Computed values

We ran mBEEF on intermetallic MgNbCo2 [P4/mmm, no. 123] and found that its electronic DOS in a window of about ±0.2 eV centered on the Fermi energy is 0.552 states/eV per atom, its average band velocity magnitude at EF is 3.712 10⁵ m/s, its spin polarization P close to the Fermi level is 17.36 % and its largest local magnetic moment (spin contribution) is 1.105 Bohr magnetons.
We ran DFT-r2SCAN on ScAl2Si2 [P-3m1] and found that its electronic DOS in a window of about ±0.2 eV centered on the Fermi energy is 0.345 states/eV per atom.
We ran DFT (LDA) on Ni2AuIn [I-4m2] and found that its electronic DOS in a window of about ±0.2 eV centered on the Fermi energy is 0.615 states/eV per atom and its average band velocity magnitude at EF is 4.560 10⁵ m/s.
When a film with its surfaces parallel to the (0001) planes of Ga2PAs (~13 Å thick, outermost Ga replaced by In) is calculated with DFT-PBEsol, the electronic DOS in a window of about ±0.2 eV centered on the Fermi energy is 0.709 states/eV per atom.
We ran r²SCAN+D3(BJ)-ATM on the (1 1 0) surface plane of intermetallic CaZnSn [F-43m, no. 216] (11.7 Å thick layer) and found that its electronic DOS in a window of about ±0.2 eV centered on the Fermi energy is 0.147 states/eV per atom.
We ran HISS on intermetallic ZrAg5 [C2/m, no. 12] and found that its electronic DOS in a window of about ±0.2 eV centered on the Fermi energy is 0.403 states/eV per atom.
When a (100) film of Fe2Pd8Ag (about 13 Å thick (on the ordered crystal's own axes)) is calculated with DFT-r2SCAN, the electronic DOS in a window of about ±0.2 eV centered on the Fermi energy is 0.579 states/eV per atom, the spin polarization P close to the Fermi level is -45.55 % and the largest local magnetic moment (spin contribution) is 3.630 Bohr magnetons.
When intermetallic Ru4FeGa5 [P4/mmm, no. 123] is calculated with HSEsol, the electronic DOS in a window of about ±0.2 eV centered on the Fermi energy is 0.353 states/eV per atom, the spin polarization P close to the Fermi level is -19.29 % and the largest local magnetic moment (spin contribution) is 2.591 Bohr magnetons.
When a film with its surfaces parallel to the (111) planes of titanium trialuminide (TiAl3) (with a thickness of about 9 Å) is calculated with v2-sregTM, the electronic DOS in a window of about ±0.2 eV centered on the Fermi energy is 0.406 states/eV per atom.
We ran HSE06+D3(BJ) on an ultrathin sheet of ZrSnTe4 (zirconium tin telluride) [P2/m, no. 10] (layer count 1) (remark: doubtful) and found that its electronic DOS in a window of about ±0.2 eV centered on the Fermi energy is 0.191 states/eV per atom.
When the (1 0 1) surface plane of intermetallic Ti3Nb2Ru5 [P4/mmm, no. 123] (9.0 Å thick layer) is calculated with HISS, the electronic DOS in a window of about ±0.2 eV centered on the Fermi energy is 0.400 states/eV per atom.
When the (100) surface of AuAg4In [Cmmm] (8.2 Å film) is calculated with DFT (LDA) (remark: doubtful), the electronic DOS in a window of about ±0.2 eV centered on the Fermi energy is 0.315 states/eV per atom.
When the (1 1 0) surface plane of intermetallic Pd3NiCu2 [P4/mmm, no. 123] (8.3 Å thick layer) is calculated with DFT-r2SCAN, the electronic DOS in a window of about ±0.2 eV centered on the Fermi energy is 0.530 states/eV per atom, the spin polarization P close to the Fermi level is -55.58 % and the largest local magnetic moment (spin contribution) is 1.152 Bohr magnetons.
When the (0 0 1) surface plane of NbWB (niobium tungsten boride) [Cmcm, no. 63] (4.7 Å thick layer) is calculated with DFT-r2SCAN, the electronic DOS in a window of about ±0.2 eV centered on the Fermi energy is 0.425 states/eV per atom.
When intermetallic ScPd6Sn2 [P-62m, no. 189] is calculated with DFT-HSE06, the electronic DOS in a window of about ±0.2 eV centered on the Fermi energy is 0.200 states/eV per atom.
We ran MGGAC on the (0 1 0) surface plane of Ca2YAu2AgIn3 [Amm2, no. 38] (13.5 Å thick layer) (remark: doubtful) and found that its electronic DOS in a window of about ±0.2 eV centered on the Fermi energy is 0.583 states/eV per atom.